r2SCAN meta-GGA predicts that CaAg₂Au in Cmcm, orthorhombic has an electric field gradient Vzz at Au of 16.4 ×10²¹ V/m², an Au quadrupolar asymmetry parameter ηQ of 0.16, an abs(CQ) for Au of 218 MHz and a highest ν_NQR(Au) of 109 MHz. r2SCAN meta-GGA predicts that HfPtAu₂ in Pmmn, orthorhombic has an electric field gradient Vzz at Au of -5.37 ×10²¹ V/m², an Au quadrupolar asymmetry parameter ηQ of 0.27, an abs(CQ) for Au of 71.0 MHz and a highest ν_NQR(Au) of 35.9 MHz. r2SCAN meta-GGA gives YPdAuZn in R3m an electric field gradient Vzz at Au of 18.1 ×10²¹ V/m², an Au quadrupolar asymmetry parameter ηQ of 0.00, an abs(CQ) for Au of 239 MHz and a highest ν_NQR(Au) of 120 MHz. r2SCAN meta-GGA gives CaAuGa in P6̄m2, hexagonal an electric field gradient Vzz at Au of 39.5 ×10²¹ V/m², an Au quadrupolar asymmetry parameter ηQ of 0.00, an abs(CQ) for Au of 523 MHz and a highest ν_NQR(Au) of 262 MHz. r2SCAN meta-GGA predicts that Zr₃Pt₂In₃ in P6̄2m, hexagonal has an electric field gradient Vzz at Pt of 12.8 ×10²¹ V/m² and a Pt quadrupolar asymmetry parameter ηQ of 0.00. r2SCAN meta-GGA gives PdAu in C2/m, monoclinic an electric field gradient Vzz at Au of -0.92 ×10²¹ V/m² and an Au quadrupolar asymmetry parameter ηQ of 0.82. r2SCAN meta-GGA predicts that Sr3AuIn3Ge2 in P-62m has an electric field gradient Vzz at Au of -2.16 ×10²¹ V/m² and an Au quadrupolar asymmetry parameter ηQ of 0.00. r2SCAN meta-GGA predicts that Y₃PtGe₃ in C2/m, monoclinic has an electric field gradient Vzz at Pt of 20.8 ×10²¹ V/m² and a Pt quadrupolar asymmetry parameter ηQ of 0.46.